Simulation summary

Compound, Space group, System, Theory, Remark, Result
Ga₂AsSb, Cm, -1.5% uniaxial strain along [100], DFT-PBEsol, without LO-TO splitting, maximum zone-center phonon frequency (no LO-TO splitting) 259 cm-1
chalcopyrite ZnSnN2, I-42d, -, DFT-PBEsol, -, softest optical mode frequency at q = 0 (negative if unstable) 136.8 cm-1
BeMn₂O₈, P-3m1, -, HSE06+D3, -, calculated band-gap energy 2.56 eV
Mn₃Pt₂, P4/mmm, -, PET-OMat-S (machine-learned potential), not the ground state; without LO-TO splitting, maximum zone-center phonon frequency (no LO-TO splitting) 255 cm-1